Calculations on the 2D heterostructure BN/MoSTe with r²SCAN+rVV10 with HSE06 band edges yield an electron barrier from the lower sheet into the upper of 2.15 eV.

With r²SCAN+rVV10 with HSE06 band edges, we obtain for the 2D heterostructure LaOCl/MoTe2 an electron barrier from the lower sheet into the upper of 1.52 eV.

Calculations on MoTe2 on PtSTe with r²SCAN+rVV10 with HSE06 band edges yield an electron barrier from the lower sheet into the upper of 0.0387 eV.

With r²SCAN+rVV10 with HSE06 band edges, we obtain for the 2D heterostructure ZrSe2/HgI2 an electron barrier from the lower sheet into the upper of -1.02 eV.

Calculations on In2Se3-tet on PtTe2 with r²SCAN+rVV10 with HSE06 band edges yield an electron barrier from the lower sheet into the upper of -0.0369 eV.

Calculations on the 2D heterostructure BiOCl/WSSe with r²SCAN+rVV10 with HSE06 band edges yield an electron barrier from the lower sheet into the upper of -1.36 eV.

With r²SCAN+rVV10 with HSE06 band edges, we obtain for the 2D heterostructure PtSe2/HfS2 an electron barrier from the lower sheet into the upper of 0.718 eV.

Calculations on the 2D heterostructure InSe/WSTe with r²SCAN+rVV10 with HSE06 band edges yield an electron barrier from the lower sheet into the upper of -1.02 eV.

Calculations on the 2D heterostructure GaSe/HgI2 with r²SCAN+rVV10 with HSE06 band edges yield an electron barrier from the lower sheet into the upper of 0.515 eV.

With r²SCAN+rVV10 with HSE06 band edges, we obtain for MoSTe on HfNI an electron barrier from the lower sheet into the upper of 0.600 eV.

Calculations on the 2D heterostructure InOCl/SnSe2 with r²SCAN+rVV10 with HSE06 band edges yield an electron barrier from the lower sheet into the upper of 0.590 eV.

With r²SCAN+rVV10 with HSE06 band edges, we obtain for AlOCl on phosphorene an electron barrier from the lower sheet into the upper of 2.43 eV.

Calculations on the 2D heterostructure MgCl2/SbI3 with r²SCAN+rVV10 with HSE06 band edges yield an electron barrier from the lower sheet into the upper of 2.27 eV.

With r²SCAN+rVV10 with HSE06 band edges, we obtain for CdBr2 on PdSe2 an electron barrier from the lower sheet into the upper of 0.162 eV.

With r²SCAN+rVV10 with HSE06 band edges, we obtain for ZrNCl on ZrSe2 an electron barrier from the lower sheet into the upper of 0.416 eV.

Calculations on the 2D heterostructure WSTe/ZrSSe with r²SCAN+rVV10 with HSE06 band edges (remark: unreliable, as it has next to no gap) yield an electron barrier from the lower sheet into the upper of 1.38 eV.